Simulation summary

1. HgCd4ZnTe2Se4 (space group P1): r2SCAN+rVV10 mean atomic volume 29.3 Å^3/atom